C15 CaAl2 in Fd-3m, neutral Ca vacancy, 24-atom cell, Al-rich / PBEsol (remark: doubtful) / formation energy: 1.28 eV
TaWC2 in Pmm2, no. 25, neutral C vacancy (next to 4 Ta and 2 W), 32-site supercell, all Δμ = 0 relative to the elemental phases / r2SCAN / formation energy: 1.27 eV
TaMoSSe3 in P3m1, no. 156, neutral Se-on-S antisite defect, 24-site supercell, all Δμ = 0 relative to the elemental phases / PBE+rVV10L (remark: doubtful: it includes the strain energy of another functional's geometry) / formation energy: 0.36 eV
Zr2CO in P4/mmm, no. 123, neutral O self-interstitial, 32-site supercell, all Δμ = 0 relative to the elemental phases / r2SCAN / formation energy: -2.05 eV
In2AlNSb2 in P3m1, no. 156, neutral Al vacancy, 24-site supercell, all Δμ = 0 relative to the elemental phases / PBEsol / formation energy: 2.62 eV
θ-TaN, neutral Ta vacancy, Ta-rich environment, 36 atoms per supercell / PBEsol / formation energy: 3.81 eV
ordered Hf0.5Ti0.5O2 in Pmc21, no. 26, neutral Hf self-interstitial, 24-site supercell, all Δμ = 0 relative to the elemental phases / PBEsol / formation energy: 1.06 eV
NaLiSc2Te4 in P4/mmm, no. 123, neutral Te vacancy (next to 2 Li and 4 Sc), 32-site supercell, all Δμ = 0 relative to the elemental phases / PBE / formation energy: 2.52 eV
Ge7Sn in P3m1, neutral Ge-on-Sn antisite, under +3% of biaxial strain in the (0001) plane, 32-atom cell, Sn-rich / RPBE / formation energy: -0.09 eV
SiGe2N4 in I-42d, no. 122, neutral Si vacancy, 28-site supercell, all Δμ = 0 relative to the elemental phases / PET-OMat-S (machine-learned potential) / formation energy: 10.08 eV
YNbC2 in R-3m, no. 166, neutral Nb-on-Y antisite defect, 28-site supercell, all Δμ = 0 relative to the elemental phases / PET-OMat-S (machine-learned potential) / formation energy: -0.13 eV
YSc2InN4 in I-4m2, no. 119, neutral N vacancy (next to 2 In, 3 Sc and 1 Y), in-plane strain: -0.75% biaxial, plane: (001), cell size: 40 atoms, μi = μi(pure element) / r2SCAN / formation energy: 2.58 eV
ordered Ge0.25Si0.75 in P21/m, no. 11, neutral H in an interstitial position, Ge-rich environment, 32 atoms per supercell / PBEsol (remark: doubtful: it includes the strain energy of another functional's geometry) / formation energy: 1.27 eV
ordered Si2.5Ge0.5N4 in Pm, no. 6, neutral N vacancy (site 8 of 8), 28-site supercell, all Δμ = 0 relative to the elemental phases / r2SCAN (remark: doubtful: it includes the strain energy of another functional's geometry) / formation energy: 6.24 eV
ε-Ti2N, neutral H in an interstitial position, Ti-rich environment, 24 atoms per supercell / vdW-DF (remark: doubtful: it includes the strain energy of another functional's geometry) / formation energy: -0.41 eV
TlBiS2 in R-3m, no. 166, neutral Tl vacancy, 28-site supercell, all Δμ = 0 relative to the elemental phases / PET-OMat-S (machine-learned potential) / formation energy: 0.99 eV